- α-cristobalite SiO2(101) surface with 4.9 single silanol groups per nm², C atom (in C5H5Ru; bonded to H, 2 C and Ru; one of 5 alike) of the adsorbed product of the step O-H* + RuCp2 → O-Ru(C5H5)* + CpH, areal coverage of 0.61 per square nanometer: HSE06 ΔSCF on r²SCAN+rVV10 geometries (remark: its lab check passed, but had no case like this; the product may have lower forms) BE(C 1s) relative to E_vac of the surface prior to adsorption (single-line experimental calibration) 290.74 eV
- bare Ru(0001), C atom (in C2H6N; bonded to 3 H and N; one of 2 alike) of reacted W(NtBu)2(NMe2)2 (split into C10H24N3W (on Ru) and C2H6N (on Ru)), coverage 0.63 per nm²: RPBE ΔSCF on r²SCAN+rVV10 geometries (remark: its lab check passed, but had no case like this; other products may be lower) C 1s core-electron binding energy (CEBE) from EF on a scale anchored to one measured line 285.00 eV
- amorphous HfO2 surface at a coverage of 6.7 OH per nm², C atom (bonded to H, O and 2 C) of intact adsorbed AlMe2(OiPr), areal coverage of 0.84 per square nanometer: PBEsol ΔSCF on r²SCAN+rVV10 geometries (remark: its lab check passed, but had no case like this; one small patch, and a learned potential made the glass) BE(C 1s) relative to E_vac of the surface prior to adsorption (single-line experimental calibration) 290.75 eV